We ran r²SCAN+rVV10 on Ir5Se8 (#12) and found that its net magnetic moment μ is 0.00 μ_B/atom.
We ran r2SCAN on Nb2Fe4ZnSn (R-3m) and found that its net magnetic moment μ is 0.00 μ_B/atom.
We ran r²SCAN+rVV10 on Ag3Ge5P6 (#217) and found that its net magnetic moment μ is 0.00 μ_B/atom.
When TiOBrF (#63) is calculated with r²SCAN+rVV10, the net magnetic moment μ is 0.00 μ_B/atom.